| Compound | Space group | System | Theory | Remark | Result |
|---|---|---|---|---|---|
| the gas-phase abstraction Ti(N(CH3)2)2Cl2 + SiCl3 → Ti(N(CH3)2)2Cl + SiCl4 | - | - | PW6B95-D3(BJ)//ωB97X-D3(BJ) | the same calculation in ωB97M-V missed its lab check on activation energies | activation enthalpy ΔH‡ at 298 K for the doublet pathway from isolated reactants -12.6 kJ/mol |
| cyclo-C(CCH<sub>3</sub>)CHCHCHCH adsorbed on the Co/Si-terminated CoSi<sub>2</sub>(110) surface | - | - | rev-vdW-DF2 | the surface itself rearranges | shortest C-Si distance (adsorbate C, surface Si) 1.93 Å; shortest C-Co distance (adsorbate C, surface Co) 2.16 Å; d<sub>max</sub>(C-C) within the adsorbate 1.53 Å |
| gallium(III) arsenide (GaAs) | - | interstitial Mo (Mo<sub>i</sub>) diffusion, path: the lowest for long-range travel, charge 0 | PBEsol | a change of spin could lower the barrier; the same calculation in r2SCAN missed its lab check | ΔP<sub>min</sub>, lowest principal value of the transition-state elastic dipole tensor less the orientational average of the ground-state one (P > 0 for expansion) 5.3 eV; middle eigenvalue of ΔP = P<sub>saddle</sub> − ⟨P<sub>ground</sub> state⟩, with ⟨ ⟩ the average over orientations (positive for lattice expansion) 8.5 eV; ΔP<sub>max</sub>, largest principal elastic dipole of the transition state after subtracting the orientation-averaged ground-state dipole (positive for dilatation of the crystal) 10.7 eV |
| aqueous-phase [Ce(C<sub>2</sub>H<sub>6</sub>O<sub>2</sub>)(H<sub>2</sub>O)<sub>6</sub>]3+ | - | square antiprismatic, doublet, ligand bound by 2 alcohol OH, protonated at coordinated alcohol O ×2; ligand, in any protonation state: ethylene glycol | ωB97M-V/SMD//B3LYP-D4 with 12 explicit outer waters | - | net IAO charge on the outer-sphere waters 0.74 e |
| Al$_3$InAs$_4$ | P$\bar{4}$3m, no. 215 | Bi replacing Al, ordered compound, μ$_i$ set to the pure elements | rev-vdW-DF2 with HSE06 band edges | not checked against measurements | defect formation energy at mid-gap 2.48 eV; energetically most favorable charge state, Fermi level halfway between VBM and CBM 0.00 e |
| Si<sub>0.5</sub>Ge<sub>0.5</sub>(100) slab with one Si-bound OH and one Ge-bound H per dimer, alternating between the two sides of the row | - | Cl atom (bonded to Ge of the surface) of reacted Cl2 (split into Cl (on Ge) and Cl (on Si)), areal coverage of 0.82 per square nanometer | r²SCAN ΔSCF on r²SCAN+rVV10 geometries | one random arrangement of the alloy; other products may be lower | Cl 2p3/2 core-level binding energy (CLBE, from the surface's pre-adsorption vacuum level, aligned to one measured peak) 203.23 eV |
| bare AlN(000-1)-2×2 surface with Al adatoms | - | reaction N2H4(g) → N2H3* + H* (dissociative adsorption; N2H3 goes to the Al adatom and H to the N rest atom) at an adatom and the nearest rest atom (bare Al and bare N), lateral cell area of 1.00 nm² | RPBE//r²SCAN+rVV10 | r2SCAN+rVV10 missed its lab check on barriers | barrier height referenced to the adsorbed state 0.56 eV; saddle-point energy relative to the separated reactants -0.98 eV; reverse barrier 1.62 eV |
| beta-Ga2O3 | C2/m | interstitial H next to interstitial O, net spin 1 μB at charge 0 and 0 μB at charge -1, in a metastable form at charge 0 | HSE06 | one charge is never the lowest (negative U); such values missed their lab check | relaxation energy in charge state 0, from the equilibrium geometry of charge state -1 1.40 eV; Huang–Rhys factor on the q = 0 potential energy surface, starting from the q = -1 structure 52; effective phonon energy ħΩ in charge state 0, along the 0/-1 configuration coordinate 23 meV; relaxation energy in charge state -1, from the equilibrium geometry of charge state 0 2.41 eV; Huang–Rhys factor on the q = -1 potential energy surface, starting from the q = 0 structure 64; effective phonon energy ħΩ in charge state -1, along the 0/-1 configuration coordinate 35 meV |
| H abstraction from adsorbed AlH<sub>2</sub>(N(CH<sub>3</sub>)<sub>3</sub>), giving AlH(N(CH<sub>3</sub>)<sub>3</sub>)* + H*, on Al-terminated Ni<sub>2</sub>Al<sub>3</sub>(10-11) | - | - | optB88-vdW//rev-vdW-DF2 | this method puts whole depositions too far uphill | reaction energy with each species adsorbed separately -0.12 eV |
| amorphous In-Ga-Zn-O (In:Ga:Zn = 1:1:2) | - | nearest metal to an H on metal at interstitial H (charge -1) | r2SCAN | such values missed their lab check; a learned potential made the glass; some sites include a lasting rearrangement of the glass; most sites probably have a lower form | mean absolute ⁶⁷Zn NQCC (C_Q) across 22 sites where that atom is Zn 20.8 MHz; unsigned ⁶⁷Zn QCC (C_Q), min. over 22 Zn sites 5.6 MHz; unsigned ⁶⁷Zn QCC (C_Q), max. over 22 Zn sites 44.0 MHz; 1σ spread in the magnitude of C_Q(⁶⁷Zn) across 22 Zn sites 9.4 MHz; average absolute quadrupolar coupling constant C_Q of Zn-67, 16 sites bonded to 3 O and 1 H 22.1 MHz; average absolute quadrupolar coupling constant C_Q of Zn-67, 5 sites bonded to 4 O and 1 H 18.8 MHz |
| B transport along the (11-21)/[1-100] symmetric tilt grain boundary in hexagonal close-packed Ru | - | - | RPBE | the same calculation in r2SCAN missed its lab check | E<sub>seg</sub> relative to the most stable bulk Ru site (negative = bound) -0.32 eV |
| amorphous In-Ga oxide (In:Ga = 1:2) | - | O atom (bonded to 2 In and 1 Ga; 2.78 Å from the defect) at an O vacancy holding one H (charge -1; as H on metal; the missing O was bonded to 2 In and 1 Ga; nearest metals Ga at 1.6 Å, In at 2.4 Å, In at 2.5 Å, Ga at 3.2 Å and Ga at 3.4 Å) | LAK on r²SCAN geometries | such values missed their lab check; a learned potential made the glass; metals trap two of the electrons, and in HSE06 such forms are almost never as stable as charge +1; includes a lasting rearrangement of the glass | NQCC C_Q for ¹⁷O 5.09 MHz |
| MoH2(EtCp)2 adsorbed on Mo(110) precovered with 9.1 NH per nm² | - | lateral cell area: 1.75 nm² | optB88-vdW//rev-vdW-DF2 | the same calculation in rev-vdW-DF2 missed its lab check on clean surfaces; the layer rearranges into a higher form than its reference, and a lower one may exist; an adsorbate's ring lies on the surface, and has nearly left its metal; the layer has a lower arrangement that the search missed | binding energy to the surface (negative if bound) -2.29 eV |
| Si(111), with one Cl on each top Si atom | - | surface Si atom (bonded to 3 Si, and to F of the adsorbate; 1.3 Å below the adsorbate-free surface's top heavy atom) beside reacted F2 (split into 2 × F (on Si)), coverage 0.87 per nm² | r²SCAN on r²SCAN+rVV10 geometries | other products may be lower | Q<sub>Bader</sub> of Si (ground state) 1.01 e; Bader charge on Si in the core-hole state, including the charge of the hole -0.15 e |
| wurtzite GaN with Li on 2.08% of the cation sites and Si on 4.17% of the cation sites | - | stress-free, one quasi-random Ga45Si2LiN48 cell, uniform polarization reversal through the layered hexagonal structure | LDA | the same calculation in r2SCAN+rVV10 missed its lab check; real films switch at far lower fields | intrinsic coercive field from the maximum slope of the switching path, forward 40.8 MV/cm; ideal coercive field from the steepest point of the switching energy profile, backward 41.1 MV/cm |
| diffusion of the pair of substitutional C and a vacancy on Si sites along the coincidence interface of tetragonal WSi2(110) with Ti-terminated TiN(111) | - | 4:9 surface unit cells, twist angle 0.2°, in-plane strain in TiN of 1.2% and 0.4% | RPBE | the same calculation in r2SCAN missed its lab check; an idealized interface | segregation energy relative to the same defect in bulk WSi<sub>2</sub> (negative = favourable) -1.07 eV |
| amorphous In-Ga-Zn oxide (In:Ga:Zn = 3:2:1) | - | In atom (bonded to 5 O; to 6 O without the defect; 2.50 Å from the defect) at an O vacancy (charge 0; the missing O was bonded to 3 In; nearest metals In at 1.9 Å, In at 1.9 Å, In at 2.5 Å, In at 3.0 Å and Ga at 3.4 Å) | HSE06 on r²SCAN geometries | such values missed their lab check, which had only other elements; a learned potential made the glass | QCC C_Q for In-115 202 MHz |
| Ge(100)-(2×1), with one SH and one H on each dimer, and every SH on the same side of the row | - | etch step (*Ge)2(*GeH)Ge(SH) + HF(g) + H2O(g) → (*Ge)(*GeH)GeF(SH) + *GeH + H2O(g) (HF breaking the Ge-Ge back bond, with H2O as the proton's relay), at a site where one Ge atom starts bonded to S at 2.26, Ge at 2.45, Ge at 2.46, Ge at 2.50 Å, 1.28 nm² cell | RPBE//r²SCAN+rVV10 | r2SCAN+rVV10 missed its lab check on barriers | E(TS) − E(adsorbed state) 2.17 eV; transition-state energy vs. reactants at infinite separation 1.75 eV; reverse activation energy from the adsorbed products 0.91 eV |
| amorphous In-Zn oxide (In:Zn = 2:1) | - | O atom (neighbours In at 2.16 Å (which has 4 O), In at 2.18 Å (5 O), In at 2.21 Å (6 O), In at 2.21 Å (6 O); 2.53 Å from the defect) at an O vacancy holding one H (charge -1; as H on metal; the missing O was bonded to 3 In; nearest metals In at 1.7 Å, In at 2.3 Å, In at 2.5 Å, In at 3.0 Å and In at 3.0 Å) | r2SCAN | not checked against measurements; a learned potential made the glass; the structure isn't a minimum in HSE06; it may ionize in a larger cell; metals trap two of the electrons, and in HSE06 such forms are almost never as stable as charge +1; without the cell's charged background, about 0.2 eV higher per unit of positive charge; with the core hole its sign may differ | O 1s binding energy shift in the initial-state approximation, relative to the O mean in the pristine film 0.14 eV; initial-state oxygen 1s core-electron binding energy minus that of the same atom without the defect -0.38 eV |
| amorphous phase of GeSe<sub>2</sub> | - | reaction Se-Se + CH3OH → Se-OCH3 + H-Se of one molecule with one Se-Se bond, at one 2.36 Å bond picked for a low transition state, with the attacked Se bonded to 1 Ge and 1 Se, and the leaving Se to 1 Se and 1 Ge at an angle of 101° to the bond | r²SCAN+rVV10 | a learned potential made the glass | ZPE correction to the energy of the unreacted molecule next to the bond (relative to the free gas and bare glass) 0.04 eV; ZPE-corrected minus uncorrected reaction energy (both measured from the free gas and the empty glass) -0.06 eV |
| amorphous ternary oxide containing gallium and zinc in a mole ratio of 1 to 5 | - | Zn atom (bonded to 4 O; 3.07 Å from the defect) at interstitial H (charge -1; as a hydroxyl; nearest metals Zn at 2.2 Å, Zn at 2.4 Å, Zn at 2.4 Å, Zn at 2.4 Å and Zn at 2.8 Å) | LAK on r²SCAN geometries | such values missed their lab check; a learned potential made the glass; it may ionize in a larger cell; metals trap two of the electrons, and in HSE06 such forms are almost never as stable as charge +1; includes a lasting rearrangement of the glass | ⁶⁷Zn quadrupole coupling constant (C_Q) 16.1 MHz |
| monoclinic zirconium oxide | - | C<sub>O</sub>–Ga<sub>Zr</sub> center, minimum-energy configuration at every charge state | DD-r²SCAN | the supercell may bias an open shell's anisotropy; not checked against measurements | strain derivative of the defect formation energy, dE_f/dε, for biaxial tension in the (001) plane, q = +2, E<sub>F</sub> at the VBM -143 meV/%; slope of defect formation energy vs. tensile strain, uniaxial stress along [100], charge +2, Fermi level at the valence band edge -50 meV/% |
| periodic bulk crystal of MnCl<sub>2</sub> | R-3m | etch reaction MnCl2(s) + 2 HI(g) → MnI2(g) + 2 HCl(g) | RPBE//r²SCAN+rVV10 | only r2SCAN+rVV10 has a lab check's verdict | energy change of the overall reaction per etched atom 0.63 eV |
| fluorite cerium(IV) oxide | - | point defect Pt<sub>Ce</sub> | HSE06 | spin-orbit coupling matters here, and is left out; less sure for a partly filled d or f shell; r2SCAN misplaces the host's 4f levels; an unsure finite-size correction; the host's gap may be too narrow | E(6+/2+) - E<sub>VBM</sub> 1.18 eV; E<sub>CBM</sub> - E(6+/2+) 2.44 eV |
| HZO (HfZrO<sub>4</sub>) | Pc, #7 | point defect N<sub>i</sub>, M<sub>tot</sub> = 1 μ_B at q = 0, M<sub>tot</sub> = 0 μ_B at q = -1 | r2SCAN | one vibration describes it poorly; the host also self-traps holes; from an extrapolated curve; such barriers missed their lab check, and real ones can be far lower | classical thermal barrier for hole capture from the 1D configuration-coordinate model, starting charge state -1 0.04 eV |
| Si(SiH<sub>3</sub>)(OH)<sub>2</sub>-SiH<sub>3</sub> silicon model cluster at the second transition state of aqueous HO<sub>2</sub>⁻ oxidation of its Si-Si bond | - | 4 further explicit waters, etchant at 1 mol/L, multistep oxidation; at this point: Si-O forms, Si-Si breaks, O-O breaks and H transfer | ωB97M-V/SMD//B3LYP-D4 | - | Si-Si Wiberg bond order (bond to the leaving group) 0.64; partial charge on the central Si from IAO population analysis 1.24 e; IAO atomic charge on the departing Si atom 0.26 e |
| rutile germanium oxide | P4<sub>2</sub>/mnm, #136 | point defect Cu<sub>i</sub>, under the most favourable growth conditions for the dopant, Δμ_Cu = 0 eV relative to the elemental phase | r²SCAN with HSE06 band edges + a hydrogenic model with r²SCAN's band mass | a lower state may be missing; not checked against measurements | E<sub>f</sub>(q = 0, E<sub>F</sub> = E<sub>VBM</sub>) 5.34 eV |
| orthorhombic silicon carbodiimide nitride (Si<sub>2</sub>CN<sub>4</sub>) | Aea2, #41 | point defect Be<sub>C</sub> | HSE06 | this charge state isn't settled | nearest-neighbour Be–N distance, charge state -1 1.45 Å; displacement of Be from the lattice site in charge state -1 0.26 Å; nearest-neighbour Be–N distance, charge state -2 1.46 Å; displacement of Be from the lattice site in charge state -2 0.63 Å |
| tetragonal (P42/nmc) ZrO2 with Eu on 6.25% of the cation sites and compensating vacancies on 1.56% of the O sites | - | stress-free, one quasi-random Zr30Eu2O63 cell | PBEsol | the same calculation in r2SCAN+rVV10 missed its lab check | relative energy (polar Pca2_1 phase = 0) -1.8 meV per formula unit |
| a Si dangling bond (backed by three Si) near the interface of HfO2 on Si(001) | - | 0.6 Å into the Si from interface 1, the upper (001) face of Si against HfO2, total charge -1, reaction: Si-H → H in one of that atom's back bonds | HSE06 + transition-state theory with a kT/h prefactor | one path at one site in one model; a carrier stays in the bands, so the reacting atoms have another charge; this method missed its lab check | log10 k<sub>f</sub> (k<sub>f</sub> in s⁻¹, ZPE-corrected) at 125 °C -5.5; log10 k<sub>f</sub> (k<sub>f</sub> in s⁻¹, ZPE-corrected) at 400 °C 2.2 |
| gaseous SiF(NH3) | - | name: amminefluorosilicon | binary-encounter-Bethe (BEB) theory on G0W0 levels//ωB97X-D3(BJ) | not checked against measurements | total electron impact ionisation cross-section at 8 eV 0.574 Å²; total electron impact ionisation cross-section at 10 eV 1.16 Å²; total electron impact ionisation cross-section at 12 eV 1.87 Å²; total electron impact ionisation cross-section at 15 eV 2.77 Å²; total electron impact ionisation cross-section at 20 eV 4.29 Å²; total electron impact ionisation cross-section at 30 eV 6.50 Å² |
| SiH<sub>3</sub>SiHSiH<sub>3</sub>–H bond-breaking step Si<sub>3</sub>H<sub>8</sub>* → SiH<sub>3</sub>SiHSiH<sub>3</sub>* + H* on Si-terminated TaSi<sub>2</sub>(10-12) with 7.9 CH<sub>3</sub> nm⁻² preadsorbed | - | lateral cell area: 1.53 nm² | harmonic transition-state theory on optB88-vdW//rev-vdW-DF2 | the same calculation in rev-vdW-DF2 missed its lab check on clean surfaces' barriers; the surface itself rearranges; the layer rearranges into a higher form than its reference, and a lower one may exist; an adsorbed state may be short-lived; the layer has a lower arrangement that the search missed; the saddle has no imaginary mode on a rigid slab; counts from the reactant's rearranged layer; the top may be too high, as its layer is in a higher form than the reactant's; the saddle is mainly another motion than the bond's breaking; further bonds break past the saddle | log10 of the reverse reaction rate per site in s⁻¹ at unit coverages and 300 °C -6.3 |